DFT results

a-InGaZnO<sub>4</sub> model prepared by cooling at 270 K/ps, In atom (bonded to 6 O; 3.83 Å from the defect) at an O vacancy holding one H (charge +1; as H on metal; the missing O was bonded to 1 In, 1 Ga and 2 Zn; nearest metals Ga at 1.9 Å, Zn at 2.0 Å, In at 2.1 Å, Zn at 2.6 Å and Ga at 3.5 Å) by r²SCAN (remark: not checked against measurements; a learned potential made the glass; without the cell's charged background, about 0.2 eV higher per unit of positive charge; with the core hole its sign may differ) → initial-state In 1s binding-energy shift (relative to its element's mean in the defect-free film) 0.47 eV, initial-state In 1s binding-energy shift (relative to the same atom without the defect) 0.61 eV
bulk La2O3 (P-3m1), etch reaction 1/2 La2O3(s) + 3 HCOOH(g) → La(HCOO)3(g) + 1.5 H2O(g) by ωB97M-V//r²SCAN+rVV10 (remark: only r2SCAN+rVV10 has a lab check's verdict) → overall reaction energy per atom removed 0.20 eV
gaseous In(C5Me5)Me, name: methyl(pentamethylcyclopentadienyl)indium by ωB97M-V without VV10//ωB97X-D3(BJ) → dipole moment 0.34 D
SiH<sub>3</sub>Cl* → SiH<sub>3</sub>* + Cl* on the Ni/Si-terminated NiSi(010) surface (lattice parameters b < a < c) by harmonic transition-state theory on rev-vdW-DF2 (remark: this method missed its lab check on barriers; a pose with a barely broken bond is lower) → log10 of the backward rate constant in s⁻¹ (300 °C, per site at unit coverages) 5.8
hcp Ru (10-11)[1-210] symmetrical tilt grain boundary containing Sc, sitting substitutionally on Ru positions, solute excess counted as 1.52 solute atoms per nm² by r²SCAN → shortest Sc-Ru distance 2.66 Å, Bader charge of the Sc solute 1.52 e, expansion normal to the boundary, relative to the clean one 0.05 Å
the second intermediate in the aqueous cleavage of the Ge-O bond of Ge(OH)3-OSi(OH)3 (a cluster model of SiGe's oxide) by HF, 3 further explicit waters, etchant at 1 mol/L, associative path; at this point: adduct by B3LYP-D4/C-PCM → Ge-O distance (bond to the leaving group) 2.042 Å, Ge-F distance (new bond) 1.826 Å, angle between the new bond and the bond to the leaving group 179 degrees
the sublimation Ga3(CH4N)3H6(s) → Ga3(CH4N)3H6(g) (CH4N has SMILES C[NH-]), molecular crystal, space group Pna21, 4 formula units per primitive cell by rev-vdW-DF2 (remark: this method missed its lab check on differences between like compounds; this functional's sublimation energies depend on the pseudopotentials) → static sublimation energy (no vibrations) 99.2 kJ/mol, sublimation enthalpy at 298 K (estimated as the static energy minus 2RT) 94.2 kJ/mol, energy to separate the crystal into unrelaxed molecules 102.7 kJ/mol, energy change of a free molecule on relaxing from its shape in the crystal -3.5 kJ/mol
gaseous Pd(CO)4⁻, doublet, in loosely held pieces, anion of: tetracarbonylpalladium by ωB97X-D3(BJ) → zero-point energy 0.746 eV
hexagonal cobalt (No. 194), (0001) cleavage with Se replacing Co atoms at the fracture plane, Γ_Se = 4.78 nm⁻² (1 per 4 primitive 2D cells), cell charge q = 0, cleaved between atomic planes spaced by 1.98 Å by r²SCAN+rVV10 on rescaled PBEsol geometries (remark: not checked against measurements) → change in the rigid work of separation per Se atom (from the pure crystal's) -2.10 eV, peak traction (in rigid separation, estimated at PBEsol's peak opening) 23.4 GPa, relative change in the peak traction (from the pure crystal's, estimated at PBEsol's peak opening) -36.5 %
Si<sub>3</sub>Ge (P-4m2) doped with antimony to 7.5×10²⁰ cm⁻³ (2.08% of the silicon sites), ordered alloy, periodic array of neutral dopants, site beside 2 Si and 2 Ge, at the undoped r2SCAN lattice, site symmetry mm2, no spin-orbit coupling by LAK on r²SCAN geometries (remark: the same calculation in HSE06 missed its lab check; another form is close in energy, and other methods may prefer it) → computed change in the band gap (undoped host with as many electrons in jellium) 0.003 eV
a-HfO<sub>2</sub> with 6.7 F/nm², reaction HfBr3* + F* → Hf vacancy + HfFBr3(g) at a top Hf atom (originally bonded to 5 F and 1 O), 1.19 nm² slab cell by rev-vdW-DF2//r²SCAN+rVV10 (remark: not checked against measurements; a state may be metastable; one patch of a glass that a learned potential made; the surface is metastable, as it has a lower form) → desorption energy of the etch product 3.26 eV
AlH(EtCp) adsorbed on Al-terminated RuAl(100) by rev-vdW-DF2 (remark: this method missed its lab check) → formation energy (against Al(s), CH4(g) and H2(g)) 6.05 eV